PET-OMAD-S (machine-learned potential) gives Li2PbSe2 (lithium lead selenide) in #164 a frequency of the lowest Γ-point optical mode (negative values denote imaginary frequencies) of 63.02 1/cm.

r2SCAN+D3(BJ) gives SnO2 (tin oxide) in #164 a frequency of the lowest Γ-point optical mode (negative values denote imaginary frequencies) of 419.5 1/cm.